Computed values

With GGA-PBE, we obtain for MnCoNi6 [P4/mmm, #123] (under uniaxial strain of -3% in the [001] direction) a net magnetization of 1.12 μB per atom.
Calculations on FeCo3 [Pmm2] with GGA-PBEsol yield a net magnetization of 1.75 μB per atom.
Calculations on Li3Ni4ZnO8 [R-3m, #166] with PBE+U yield a net magnetization of 0.31 μB per atom.
With vdW-DF-C09, we obtain for YCo5 [P6/mmm, #191] (ε_biax = -1% in the (0001) plane) a net magnetization of 1.08 μB per atom. In the lab, unstrained YCo5 (CaCu5 type, P6/mmm) shows a saturation moment per atom of 1.39 μB (4.2 K).
Calculations on VCr2AlO6 [R3, #146] (ε_biax = -2% in the (0001) plane) with HSEsol (remark: not the ground state) yield a net magnetization of 0.80 μB per atom.
Calculations on VNbSe4 [Cmmm, #65] (+2% (001) biaxial strain, out-of-plane dimension fixed) with GGA-PBE yield a net magnetization of 0.15 μB per atom.
Calculations on Na2MnP2O7 [Imma, #74] with r²SCAN yield a net magnetization of 0.00 μB per atom.
Calculations on CoGeVO4 [Pnma] with PBE+U yield a net magnetization of 0.00 μB per atom.
With GGA-PBE, we obtain for MgNi2O4 [Fddd, #70] (remark: not the ground state) a net magnetization of 0.00 μB per atom.
With r²SCAN, we obtain for BaCoF4 [Cmc21] a net magnetization of 0.00 μB per atom.
Calculations on RbCuVN2 [P-4m2, #115] with RPBE yield a net magnetization of 0.20 μB per atom.
With GGA-PBE, we obtain for VNbO4 [Cmmm, #65] (external pressure of 16 GPa) a net magnetization of 0.29 μB per atom.
With PBE+U, we obtain for Gd2PtIn8 [P4/mmm] a net magnetization of 1.32 μB per atom.
With GGA-PBEsol, we obtain for ordered Ba0.5Sr0.5RuO3 [Imm2, #44] a net magnetization of 0.35 μB per atom.
With LDA, we obtain for Fe3Pt4Ni5 [Pmmm, #47] (under uniaxial strain of -1.2% in the [001] direction) a net magnetization of 1.12 μB per atom.
Calculations on Sr2MnTeO6 [I4/m] with PW91+U (remark: not the ground state) yield a net magnetization of 0.50 μB per atom.
Calculations on CoZn [P-6m2, #187] (ε_biax = +0.75% in the (0001) plane) with GGA-PBEsol yield a net magnetization of 0.62 μB per atom.
Calculations on Na6TiMn2F18 [P-3m1, #164] with PBE+U yield a net magnetization of 0.22 μB per atom.
With GGA-PBEsol, we obtain for MnPtTe2 [Pmma, #51] (under uniaxial strain of -1% in the [100] direction) a net magnetization of 0.79 μB per atom.
With r²SCAN, we obtain for Sr3NiNb2O9 [P-3m1, #164] a net magnetization of 0.13 μB per atom.
With GGA-PBEsol, we obtain for FeCo2Pd [P4mm] (+3.6% biaxial strain in the (110) plane, other dimensions held) a net magnetization of 1.67 μB per atom.
With LDA, we obtain for FeCo2Pt [P2/m, #10] (shear strain of +1.12% between the [010] and [100] directions) a net magnetization of 1.54 μB per atom.
With GGA-PBE, we obtain for Sr2MgOsO6 [Fm-3m, #225] (shear strain of +4.5% between the [110] and [001] directions) a net magnetization of 0.19 μB per atom.
With SCAN, we obtain for Hf2TiVN4 [Cmmm, #65] (ε_biax = +2% in the (001) plane) (remark: doubtful) a net magnetization of 0.19 μB per atom.